First-principles data

| Crystal | Space group | System | Method | Remark | Computed Eg [eV] | experiment |
|---|---|---|---|---|---|---|
| Ba6AgIn | P-6m2 | at 0.5 GPa | PBE+SOC | - | 0.00 | - |
| orthorhombic ordered Zr0.5Ti0.5Si2 | F222 | - | PBE+SOC | - | 0.00 | - |
| tetragonal LaLiP2O7 | I-4m2 | - | revTPSS | - | 0.00 | - |
| monoclinic ordered CoGe0.5Si0.5 | P2_1 | [001]–[010] shear strain: +1.5% | PBE | - | 0.00 | - |
| monoclinic Co3Na3GeO8 | P2/m | - | PBEsol | doubtful | 0.88 | - |
| InGa3Te4 | P3m1 | +2% uniaxial strain along [1-100] | PBE+D3(BJ) | doubtful: the gap is so narrow that the bands may be crossed or inverted | 0.06 | - |
| tetragonal PbTiO3 | P4mm | - | PW91 | - | 1.75 | - |
| orthorhombic Al3B5Si | Amm2 | - | RPBE | - | 0.00 | - |
| hexagonal PtIrMn6 | P-6m2 | +0.5% (0001) biaxial strain | PBE | - | 0.00 | - |
| tetragonal TaYO4 | P-4m2 | - | HSE06@PBE | - | 4.40 | TaYO4 (phase not stated): optical gap 5.1 eV (absorbance spectrum) |
| orthorhombic ordered Sr0.5Ca0.5H2 | Cmc2_1 | 2 GPa | PBE | - | 1.81 | - |
| monoclinic AlBN2 | Cm | 8 GPa | LDA | - | 1.85 | - |